N12 gives HgZn3Se2Te2 (P3m1) a lowest optical phonon at the zone centre (negative if imaginary) of 23.53 cm⁻¹. optB88-vdW predicts that SrCu (R-3m, no. 166) (under uniaxial strain of -3% in the [0001] direction) has a lowest optical phonon at the zone centre (negative if imaginary) of 75.68 cm⁻¹.